| Formula | Symmetry | Case | Theory | Remark | Result |
|---|---|---|---|---|---|
| Cd4AsSe2I | #121 | neutral iodine vacancy defect (VI), periodic cell with 32 atoms | DSH | doubtful | net spin moment of the cell 0.250 μB; largest spin moment on one atom 0.009 μB |
| IrTaSi(110) | #62 | 6.5 Å thick film | hybrid DFT (HSE06) | doubtful: it includes the strain energy of another functional's geometry | surface energy 3.0 J/m² |
| VNbC(100) | #62 | 15.7 Å thick film | DFT-PBEsol | - | calculated band gap 0.0 eV |
| MnP-type FeAs | Pnma | (001) surface, 11.8 Å film | BEEF-vdW | not the ground state; doubtful: it includes the strain energy of another functional's geometry | surface energy 1.5 J/m² |
| Ir2Nb3Ti3 | #25 | neutral iridium vacancy defect (VIr) (site 1 of 2), 32-atom host supercell, chemical potentials taken from the elemental phases | optB88-vdW | doubtful: it includes the strain energy of another functional's geometry | formation energy 5.0 eV |
| Al5Sc4Mg(101) | #123 | 6.2 Å thick film | DFT (r2SCAN) | - | mean distance to the nearest neighbour 2.856 Å; distance between the film's outermost nuclei 5.443 Å; shortest distance between two atoms 2.697 Å |
| ordered In0.25Ga0.75S | #8 | - | MACE-MPA-0+D3(BJ) (machine-learned potential) | - | volume 23 Å³ per atom |
| Sn2VTa5 | #115 | hafnium replacing vanadium (Hf(V)), substituted fraction x = 1/4 | DFT (r2SCAN) | - | lattice constant a 5.285 Å; lattice constant c 5.232 Å; mean distance from the doped site to its 14 nearest neighbours 3.107 Å; change in volume per atom 1.323 % |
| PtRhSi | #216 | iron replacing platinum (FePt), substituted fraction x = 1/8 | DFT (r2SCAN) | - | substitution energy 1.6 eV |
| PtRh4Ti5(110) | #123 | 6.1 Å thick film | HSEsol | - | density of states within about 0.2 eV of the Fermi level 0.471 states/eV per atom |
| RbPS3 | #71 | neutral sulfur antisite on the phosphorus site (SP), periodic cell with 40 atoms | DD-r2SCANH | - | calculated gap between filled and empty levels 2.503 eV; net spin moment of the cell 1 μB; largest spin moment on one atom 0.251 μB |
| ZrRb2Br6 | #225 | - | SevenNet-0 (machine-learned potential) | - | volume 37 Å³ per atom |
| NiPdGe | #129 | magnesium replacing palladium (MgPd), substituted fraction x = 1/8 | hybrid DFT (HSE06) | - | substitution energy 1.7 eV |
| Ga2CoFe | #123 | - | PBEsol+DMFT | - | largest lasting moment of a d shell in the paramagnet 0.561 μB; largest instantaneous moment of a d shell 1.801 μB |
| Al8Ni3 | #12 | gold replacing nickel (AuNi) (next to 12 Al), substituted fraction x = 1/9 | PET-OMat-S (machine-learned potential) | - | substitution energy 0.7 eV |
| BaSiF6(110) | #225 | 6.0 Å thick film | DFT-PBEsol | - | electron affinity 2.2 eV |
| InTi2N | #194 | palladium replacing titanium (PdTi), substituted fraction x = 1/16 | hybrid DFT (HSE06) | - | density of states within about 0.4 eV of the Fermi level 0.358 states/eV per atom |
| Sc6AlN7 | Immm | - | DFT-PBEsol | - | bulk modulus 216 GPa |
| Al7P2AsSb4 | #160 | silicon replacing antimony (SiSb) (site 1 of 4), substituted fraction x = 1/16 | DFT (r2SCAN) | - | lattice constant a 4.152 Å; lattice constant c 71.84 Å; mean distance from the doped site to its 4 nearest neighbours 2.431 Å; change in volume per atom -1.065 % |
| Cu2CaO3 | #59 | lead replacing copper (PbCu), substituted fraction x = 1/16 | DFT (r2SCAN) | - | density of states within about 0.4 eV of the Fermi level 0.285 states/eV per atom |
| SnAg6Sb | #123 | indium replacing tin (InSn), substituted fraction x = 1/4 | DFT (r2SCAN) | doubtful | substitution energy -0.3 eV |
| Mg4TaNbO9 | P3c1 | - | SCAN | doubtful: it includes the strain energy of another functional's geometry | energy of mixing from Mg4Ta2O9 and Mg4Nb2O9 in the P-3c1 structure -0.337 meV/atom |
| sphalerite-type CdSe | - | mercury replacing cadmium (HgCd), substituted fraction x = 1/16 | hybrid DFT (HSE06) | doubtful: it includes the strain energy of another functional's geometry | substitution energy 0.9 eV |
| RuKOCl4 | #12 | - | OFR2 | - | net magnetic moment 0.1 μB per atom |